Calculated properties

According to B2GP-PLYP-D3(BJ)//ωB97X-D3(BJ), the gas-phase electron-impact dissociative ionization SnOI + e⁻ → O⁺ + SnI + 2e⁻ (remark: not checked against measurements) has a thermochemical threshold energy at 0 K of 16.89 eV.

According to r2SCAN-D4//ωB97X-D3(BJ), the gas-phase ion-pair dissociation e⁻ + C2HF → C2F⁺ + H⁻ + e⁻ (parent molecule: fluoroacetylene) (remark: not checked against measurements) has a thermochemical threshold energy at 0 K of 15.82 eV.

According to scalar-relativistic MP2, an isolated system of one neutral ruthenium atom and one neutral mercury atom (lowest state found, E(AB) − E(A) − E(B)) (remark: not checked against measurements) has an interaction energy (2.6 Å apart) of -0.217 eV.

According to PBEsol on HSE06 geometries, a Si dangling bond (backed by three C) with added F (charge 0; 0.2 Å into the 4H-SiC from the interface; nearest its centre are F at 0.8 Å, Si at 0.8 Å and C at 2.2 Å) in a stack of SiO2 layer on the 4H-SiC(11-20) surface (remark: atoms' shifts narrowly missed their lab check; one small model of the interface) has an initial-state Si 2p binding-energy shift caused by the defect (one atom 3.6 Å from the defect's centre) of 0.07 eV and an initial-state Si 2p binding-energy shift caused by the defect (mean over 2 atoms 3.7 Å from the defect's centre) of 0.01 eV.

According to ωB97M-V//ωB97X-D3(BJ), the metathesis reaction ZrCl4 + Al(C2H5)3 → Zr(C2H5)Cl3 + Al(C2H5)2Cl in the gas phase (remark: not checked against measurements) has a reaction enthalpy at 298 K of 3.6 kJ/mol, a Gibbs energy of reaction at 100 °C and 1 bar of -6.9 kJ/mol, a Gibbs energy of reaction at 200 °C and 1 bar of -10.0 kJ/mol, a Gibbs energy of reaction at 300 °C and 1 bar of -13.2 kJ/mol and a Gibbs energy of reaction at 400 °C and 1 bar of -16.4 kJ/mol.

According to transition-state theory with Eckart tunneling on PW6B95-D3(BJ)//ωB97X-D3(BJ), the metathesis reaction ZrCl4 + Zn(C2H5)2 → Zr(C2H5)Cl3 + Zn(C2H5)Cl in the gas phase (remark: not checked against measurements; overstated, as the saddle lies below the reactants) has a log10 of the rate constant in cm³ molecule⁻¹ s⁻¹ (100 °C, high-pressure limit) of -12.7, a log10 of the rate constant in cm³ molecule⁻¹ s⁻¹ (200 °C, high-pressure limit) of -13.2, a log10 of the rate constant in cm³ molecule⁻¹ s⁻¹ (300 °C, high-pressure limit) of -13.6 and a log10 of the rate constant in cm³ molecule⁻¹ s⁻¹ (400 °C, high-pressure limit) of -13.8.

According to r2SCAN, an H atom (of a hydroxyl; nearest O at 0.991 and 1.74 Å; its O has Ga at 2.09 Å (which has 5 O), In at 2.11 Å (5 O), Zn at 2.23 Å (5 O)) at interstitial H (charge +1; as a hydroxyl; nearest metals In at 2.5 Å, Ga at 2.6 Å, Ga at 2.7 Å, Zn at 2.7 Å and In at 3.0 Å) in amorphous InGaZnO4 (remark: such values missed their lab check, which had only other elements; a learned potential made the glass) has a quadrupole coupling C_Q of ²H of 0.216 MHz and a field-gradient asymmetry η of 0.07.

According to harmonic transition-state theory on RPBE//rev-vdW-DF2, the reaction W(Cp)* → W(cyclo[CCHCHCHCH])* + H* on W(110) has a log10 of the forward rate constant in s⁻¹ (200 °C) of 4.0, a log10 of the forward rate constant in s⁻¹ (300 °C) of 5.5, a log10 of the forward rate constant in s⁻¹ (400 °C) of 6.5 and a log10 of the backward rate constant in s⁻¹ (300 °C, per site at unit coverages) of 7.5.

According to rev-vdW-DF2, the elementary step Mo(HBr)(NH)* → Mo(NH)* + HBr* on the Mo/N termination of β-Mo2N(001) has a Mo-Br distance in the transition state (breaking bond) of 3.36 Å, a magnitude of the transition state's imaginary frequency (rigid slab) of 23 cm-1, a net Bader charge on the adsorbate in the transition state of -0.46 e and a zero-point correction to the forward barrier of -0.02 eV.

At the LAK ΔSCF on r2SCAN geometries level, an In atom (neighbours O at 2.05, 2.15, 2.20 and 2.20 Å; H at 1.80 Å; nearest metal In at 3.28 Å; 1.8 Å from the defect) at interstitial H (charge -1; as H on metal; nearest metals In at 1.8 Å, Ga at 2.4 Å, In at 2.6 Å, In at 3.2 Å and Zn at 3.4 Å) in amorphous In-Ga-Zn-O (In:Ga:Zn = 2:1:1) (remark: not checked against measurements; a learned potential made the glass; usually not the lowest form at this charge; includes a lasting rearrangement of the glass; without the cell's charged background, about 0.2 eV higher per unit of positive charge) shows a core-level In 3d binding-energy shift (relative to its element's mean in the defect-free film) of -0.34 eV.

According to ωB97M(2) with measured sublimation enthalpies and rev-vdW-DF2's formation energy of the solid, the reaction 3 Mo(PF3)6(g) + SiH3CH3(g) → Mo3Si(s) + 18 PF3(g) + H2(g) + CH4(g) (remark: the same calculation in ωB97M-V missed its lab check) has a reaction enthalpy at 298 K of 7.41 eV.

According to r2SCAN-D4//ωB97X-D3(BJ), gaseous ScOBr (name: bromooxoscandium) (remark: not checked against measurements) has a vertical ionization energy of 9.56 eV, an adiabatic ionization energy of 9.25 eV, a vertical electron affinity of 1.25 eV, an adiabatic electron affinity of 1.38 eV and an anion vertical detachment energy of 1.42 eV.

According to PBEsol on r2SCAN geometries, Re-for-W substitution in amorphous WN (site average) (remark: not checked against measurements; a learned potential made the glass) has a substitution energy (against bulk Re and bulk W) of 0.85 eV.

According to LAK, TiRuSi (space group Pnma) (r2SCAN structure, axes b < a < c) has a mean Fermi velocity of 2.41 ×10⁵ m/s.

At the binary-encounter-Bethe (BEB) theory on Hartree-Fock orbitals with an ωB97M-V threshold level, gaseous MoO2Cl2(AsH3) (name: (arsine)dichlorodioxomolybdenum) (remark: not checked against measurements; Hartree-Fock's electronic state may differ from DFT's) shows a total electron-impact ionization cross section at 100 eV of 15.9 Å², a total electron-impact ionization cross section at 200 eV of 12.8 Å², a total electron-impact ionization cross section at 500 eV of 7.63 Å² and a total electron-impact ionization cross section at 1000 eV of 4.65 Å².

At the r2SCAN level, delta-Ga (r2SCAN-optimized geometry) shows a product ρλ of resistivity and mean free path (constant mean free path, along a) of 11.5 ×10⁻¹⁶ Ω m², a product ρλ of resistivity and mean free path (constant mean free path, along c) of 10.2 ×10⁻¹⁶ Ω m² and a product ρλ of resistivity and mean free path (constant mean free path, from the conductivity's mean over directions) of 11.0 ×10⁻¹⁶ Ω m².

According to PBEsol + Boltzmann transport with a constant relaxation time, ScRu3C (space group Pm-3m, No. 221) (r2SCAN-optimized geometry) (remark: the same calculation in r2SCAN missed its lab check on Hall coefficients for a constant mean free path) has an ordinary weak-field Hall coefficient at 295 K (negative if electron-like) of 2.72 ×10⁻¹⁰ m³/C.

According to transition-state theory on r2SCAN+rVV10, tricarbonyl(trimethylenemethane)ruthenium adsorbed on a full inhibitor layer of benzoic acid (bound by PhCOOH + OH* → C7H5O2* + H2O; 0.7 per nm²) on model SiOCH: methylated a-SiO2, 2.8 Si-CH3 nm⁻², 1.4 OH nm⁻² (in-plane cell area 1.45 nm²) (remark: not checked against measurements; one patch of a glass that a learned potential made; the slab may have a lower form; with estimated vibrations) has a Arrhenius activation energy of molecular desorption (250 °C) of 0.49 eV, a log10 of the prefactor of molecular desorption in s⁻¹ (250 °C) of 17.6, a log10 of the rate constant of molecular desorption in s⁻¹ (150 °C) of 11.7 and a log10 of the rate constant of molecular desorption in s⁻¹ (250 °C) of 12.9.

According to LC-ωPBE-D3(BJ)/SMD//B3LYP-D4, the Si-N cleavage reaction in silicon nitride wet etching by aqueous OH⁻ (model cluster Si(NH2)2(OH)-NHSiH3) (extra explicit waters: 3, etchant: 1 M, mechanism: associative, path: alternative to the lowest found) (remark: this method missed its lab check; ωB97M-V's Si-N barriers are far below those from measured etch rates) has a Gibbs energy barrier at 25 °C (largest rise from the reactants or any minimum reached first) of 60.1 kJ/mol.

At the PBEsol level, rutile-type TiO2 with 2 substitutional La on the Ti sublattice and 1 vacancy on the O sublattice per 8-formula-unit cell (most stable of the configurations tested, unstressed P1 structure, axes as in ideal rutile with a ≤ b) (remark: not checked against measurements; the rutile cell is probably only metastable; the rutile cell is partly reconstructed) shows a lattice constant a of 5.105 Å, a lattice constant b of 5.124 Å, a lattice constant c of 3.043 Å, a volume per formula unit of 38.57 Å³ and a largest deviation of a cell angle from 90° of 13.5 degrees.

At the PBE0-D3(BJ) level, the gas-phase reaction Pd(hfac)2 + H2 → PdH(hfac) + Hhfac (hfac: hexafluoroacetylacetonato) (remark: not checked against measurements) shows a reaction enthalpy at 298 K of 138.6 kJ/mol and a reaction entropy at 298 K and 1 bar of 107 J/(mol K).

At the TASK level, interstitial H near the Al2O3/Al0.25Ga0.75N(0001) interface (3.8 Å into amorphous Al2O3 from interface 1, Ga face (0001) of Al0.25Ga0.75N against Al2O3, bonded to 1 O at charge +1 and to 2 Al at charge -1) (remark: one site in one model; its depth differs with its charge; the same calculation in HSE06 missed its lab check) shows an effective correlation energy U (charge 0) of -3.57 eV.

According to r2SCAN+rVV10, a freestanding (001)-oriented tetragonal Hf0.5Zr0.5O2 (P42/nmc) thin film with a thickness of 8 cation layers (indexed with a = 3.6 Å, b = 3.6 Å, c = 5.2 Å, alternating Hf/Zr layers, no adsorbates) (remark: not checked against measurements; the k-mesh can miss a band edge) has an electron affinity (from the bulk band edge, mean of both faces) of 3.45 eV.

At the r2SCAN+rVV10 level, the reaction Zn (adatom) + Ga (top layer) → Zn (top layer) + Ga (adatom) (an adatom's exchange into the top layer) on adsorbate-free GaAs(110) (in-plane supercell area 1.35 nm²) (remark: not checked against measurements) shows an activation barrier of 1.12 eV and a reverse barrier of 0.97 eV.

At the RPBE on rescaled rev-vdW-DF2 geometries level, inward C diffusion at Rh(111) (C coverage 1.8 × 10¹⁴ cm⁻², on-surface → subsurface (to 2.15 Å depth), lowest-energy site for each) shows an overall barrier (without zero-point energy) of 0.99 eV.

According to PBEsol ΔSCF on HSE06 geometries, a Ga atom (bonded to 3 N at 2.02 to 2.06 Å and 1 Si at 2.62 Å; 1.6 Å from the defect's centre; 0.3 Å into the GaN from the interface at the Ga face (0001) of GaN) at an O vacancy (charge 0; 1.2 Å into the amorphous SiO2 from the interface at the Ga face (0001) of GaN) in a stack of SiO2/GaN (polar faces) (remark: atoms' shifts narrowly missed their lab check; one small model of the interface) has a core-level Ga 2p binding-energy shift (relative to the same atom without the defect) of -0.16 eV, an initial-state part of the Ga 2p shift (relative to the same atom without the defect) of 0.22 eV and a final-state (screening) part of the Ga 2p shift (relative to the same atom without the defect) of -0.38 eV.

According to CCSD(T) with measured sublimation enthalpies and rev-vdW-DF2's formation energy of the solid, the reaction 3 Rh(CH2CHCH2)(CO)2(g) + 4 SiH3N(CH3)2(g) → Rh3Si4(s) + 3 CH3CHCH2(g) + 4 HN(CH3)2(g) + 6 CO(g) + 5/2 H2(g) has a reaction enthalpy at 298 K of -4.77 eV.

At the r2SCAN+rVV10 level, rutile TiO2 with 2 Al for Ti and 1 O vacancy in 16 formula units (lowest arrangement found, (101) film strained 50% of the way to the lattice of MoO2, space group P1, the ideal rutile cell's axes) (remark: not checked against measurements; the rutile cell can't hold a distortion that may lower it; for one orientation of the dopants; undoped rutile TiO2 comes out much too soft; includes local shifts around the defects) shows a mean polar displacement of Ti along a of 0.017 Å, a mean polar displacement of Ti along b of 0.023 Å and a mean polar displacement of Ti along c of 0.038 Å.

According to binary-encounter-Bethe (BEB) theory on Hartree-Fock orbitals with an ωB97M-V threshold, gaseous RhCl (name: rhodium monochloride) (remark: not checked against measurements; Hartree-Fock's electronic state may differ from DFT's) has a total electron-impact ionization cross section at 70 eV of 9.35 Å², a total electron-impact ionization cross section at 100 eV of 9.06 Å², a total electron-impact ionization cross section at 200 eV of 7.24 Å², a total electron-impact ionization cross section at 500 eV of 4.31 Å² and a total electron-impact ionization cross section at 1000 eV of 2.63 Å².

According to r2SCAN+rVV10, ZB GaN:Be (Be on 12.5% of cation sites, compensating V_N on 4.17% of N sites) (0 GPa, Ga42Be6N46 quasirandom supercell, single configuration) (remark: not checked against measurements) has an energy relative to the wurtzite phase of 36.5 meV per formula unit.

According to CCSD(T) with measured sublimation enthalpies and rev-vdW-DF2's formation energy of the solid, the reaction TiBr4(g) + 4 SiH2I2(g) → TiSi2(s) + 2 SiI2(g) + 4 HBr(g) + 4 HI(g), per TiBr4 consumed has a reaction enthalpy at 298 K of 7.56 eV.

At the r2SCAN+rVV10 level, wurtzite AlN with B on 8.33% of the cation sites ((0001) film at -3% biaxial strain, one quasi-random Al44B4N48 cell) (remark: not checked against measurements) shows a lattice constant a of 2.969 Å and a lattice constant c of 4.986 Å.